Calculated properties

Zn3CuO4 (P-43m) / PBEsol / largest local spin magnetic moment μ_spin: 0.547 μ_B / polycrystalline Poisson's ratio ν (Hill average): 0.423
Cu2Mn2TeO6 (C2/m) / r2SCAN (remark: not the ground state; doubtful) / largest local spin magnetic moment μ_spin: 3.473 μ_B
rubidium iron fluoride (RbFeF6) (No. 148) / RS-DDH / largest local spin magnetic moment μ_spin: 2.845 μ_B
CdMnSSe (No. 25), ferromagnetic (010) planes stacked antiferromagnetically / HSE06 / largest local spin magnetic moment μ_spin: 4.414 μ_B